{"formula": "Ga2InScN4 (0 1 0)", "sg": "C2/m", "case": "6.3 Å thick film", "xc": "DFT (LDA)", "IP [eV]": 4.71}
{"formula": "Cu13Au2", "sg": "P-1", "case": "mercury replacing gold (Hg_Au), substituted fraction x = 1/4", "xc": "DFT (LDA)", "remark": "doubtful: it includes the strain energy of another functional's geometry", "substitution energy [eV]": 0.03}
{"formula": "Ba2Ti2Fe2As4O", "sg": "Fmmm", "case": "P substituting for As (next to 4 Ti), 1 in 12", "xc": "DFT-PBEsol", "density of states within about 0.4 eV of the Fermi energy [states/eV per atom]": 0.667}
{"formula": "NiPtFe4 (1 1 0)", "sg": "Pmmm", "case": "8.3 Å thick film", "xc": "DFT-r2SCAN", "magnetic moment per atom [μB/atom]": 2.21}